crystal; symmetry; method; result
Cu4Y3Ge4; Immm; DFT-r2SCAN; "colour CIELAB (L*) 73; colour CIELAB (a*) 3; colour CIELAB (b*) -2; colour CIELAB (C*) 3"
Sc2BaO4; Cmcm; DFT-r2SCAN; "elastic constant (C44) 92.8 GPa; elastic constant (C55) 66.8 GPa; elastic constant (C66) 53.0 GPa"
AgCsSeBr6; P312; r2SCAN+rVV10; "nearest neighbours (Se–Br) 2.59 Å; nearest neighbours (Ag–Br) 2.83 Å; nearest neighbours (Cs–Br) 3.55 Å"
Cs2RbKTe2O6; P-3m1; r2SCAN shifted to the HSE06 gap; "refractive index at 589 nm (across c) 1.79; refractive index at 589 nm (along c) 1.70"
Co5Mg4Te3O18; C2/c; r2SCAN+U; "energy above hull 16 meV/atom; density 5.20 g/cm³; formation energy with spin-orbit coupling -1.777 eV/atom"
Au2Se6As2F12; P-1; r2SCAN+rVV10; "electron mass (at 10° from [1−10]) 0.81 m_e; electron mass (at 26° from a) 5.2 m_e; electron mass (at 19° from the normal to the ab plane) 17 m_e"
HoPo; Fm-3m; r2SCAN+rVV10; nearest neighbours (Ho–Po) 3.12 Å
La5Ni2Ga3; Cmcm; DFT-r2SCAN; "mean Bader basin volume (La) 26.5 Å³; mean Bader basin volume (Ni) 17.5 Å³; mean Bader basin volume (Ga) 27.2 Å³"